MgYCu4 [F-43m] by r²SCAN => lowest zone-center optical phonon frequency (negative if imaginary) 127.1 1/cm
RbCu4P3 [R-3m] by HSE => lowest zone-center optical phonon frequency (negative if imaginary) 58.19 1/cm
BeO [P42/mnm], +1.5% uniaxial strain along [100] by DFT-LDA => lowest zone-center optical phonon frequency (negative if imaginary) 183.2 1/cm, average high-frequency dielectric constant 3.018, polarization-averaged long-wavelength refractive index 1.737; vs measured: unstrained BeO (P63mc): electronic permittivity 2.9 (from n squared); unstrained BeO (hexagonal, P63mc): refractive index 1.72 (at 589 nm)
MgBe2F6 [P-31m] by PET-MAD-S 1.6+D3(BJ) (machine-learned potential) => lowest zone-center optical phonon frequency (negative if imaginary) 172.9 1/cm
TiRhCu [C2/c], +4.5% biaxial strain in the (010) plane by r²SCAN => lowest zone-center optical phonon frequency (negative if imaginary) 26.92 1/cm
Zr3Co4Ge4 [Immm] by r²SCAN => lowest zone-center optical phonon frequency (negative if imaginary) 98.00 1/cm
GaSbSe4 [P-42c], on the lattice of GaPSe4 by PET-OMat-S+D3(BJ) (machine-learned potential) (remark: doubtful: it relaxed to a cell whose proportions differ from the given one's by over 8%) => lowest zone-center optical phonon frequency (negative if imaginary) 28.87 1/cm
NiAs-type SnCu, -1% biaxial strain in the (0001) plane by HSE => lowest zone-center optical phonon frequency (negative if imaginary) 103.6 1/cm
B8 AlAs, -1% uniaxial strain along [0001] by r²SCAN => lowest zone-center optical phonon frequency (negative if imaginary) 168.8 1/cm
CaZrHf2O7 [C2], +2% biaxial strain in the (001) plane, other dimensions held by GGA-PBEsol => lowest zone-center optical phonon frequency (negative if imaginary) 64.94 1/cm
B82-Zr2Al [P63/mmc] by r²SCAN => lowest zone-center optical phonon frequency (negative if imaginary) 111.9 1/cm
SnTiS2Se2 [P3m1] by rVV10 => lowest zone-center optical phonon frequency (negative if imaginary) 14.68 1/cm
ScIn2Al [I-4m2] by HSE => lowest zone-center optical phonon frequency (negative if imaginary) 80.43 1/cm
RuCu [I41/amd] by GGA-PBEsol => lowest zone-center optical phonon frequency (negative if imaginary) 176.8 1/cm, ρph(300 K) in the ab plane 20.02 μΩ·cm, phonon resistivity ρph parallel to c at T = 300 K 31.06 μΩ·cm, electron-phonon mass enhancement parameter λ 0.575, electron mean free path (EMFP) at 300 K 3.237 nm
c-Zr3N4 by GAM => lowest zone-center optical phonon frequency (negative if imaginary) 107.0 1/cm
ZrCuGa5 [P4/mmm] by PET-OMat-S (machine-learned potential) => lowest zone-center optical phonon frequency (negative if imaginary) 74.41 1/cm
ZrMo2O8 [P-3m1] by rVV10 => lowest zone-center optical phonon frequency (negative if imaginary) 19.88 1/cm
CaSnO3 [R-3] by MACE-MPA-0 (machine-learned potential) => lowest zone-center optical phonon frequency (negative if imaginary) 142.6 1/cm
ZrTa2C2 [Immm] by HSEsol => lowest zone-center optical phonon frequency (negative if imaginary) 162.3 1/cm
Mg2Y2ZnAu3 [I4mm] by HSE => lowest zone-center optical phonon frequency (negative if imaginary) 44.72 1/cm
Cd3Sb2S4Te2 [R-3m] by r2SCAN+rVV10 => lowest zone-center optical phonon frequency (negative if imaginary) 24.25 1/cm
α-Ta2C [P-3m1], +1.2% shear strain between [11-20] and [1-100] by r²SCAN => lowest zone-center optical phonon frequency (negative if imaginary) 121.7 1/cm
CdZn3Se3Te [R3m] by r²SCAN => lowest zone-center optical phonon frequency (negative if imaginary) 31.23 1/cm
Mn2N [P63/mmc], +2.4% biaxial strain in the (0001) plane by GGA-PBEsol => lowest zone-center optical phonon frequency (negative if imaginary) 168.3 1/cm
ZnAl2Se4 [I-42m], +2% biaxial strain in the (110) plane, other dimensions held by HISS => lowest zone-center optical phonon frequency (negative if imaginary) 94.75 1/cm
BaCu2GeSe4 [I222] by GGA-PBEsol => lowest zone-center optical phonon frequency (negative if imaginary) -37.43 1/cm
WIr5 [Cmmm] by PET-OMAD-S (machine-learned potential) => lowest zone-center optical phonon frequency (negative if imaginary) 109.2 1/cm
hexagonal BN, +1.5% shear strain between [0001] and [1-100] by rev-vdW-DF2 (remark: doubtful: the differences between the cells may be largely numerical noise or rounding) => lowest zone-center optical phonon frequency (negative if imaginary) 81.74 1/cm
WZnAl2 [I-4m2], -1% biaxial strain in the (001) plane by r²SCAN => lowest zone-center optical phonon frequency (negative if imaginary) 136.7 1/cm
delafossite PdCoO2 [R-3m], +1.6% biaxial strain in the (10-10) plane, other dimensions held by r²SCAN => lowest zone-center optical phonon frequency (negative if imaginary) 158.0 1/cm
Zn2PtAg [P4/mmm] by PET-MAD-S 1.6 (machine-learned potential) => lowest zone-center optical phonon frequency (negative if imaginary) 71.67 1/cm
WRu3Si4 [R3] by SevenNet-l3i5 (machine-learned potential) => lowest zone-center optical phonon frequency (negative if imaginary) 104.7 1/cm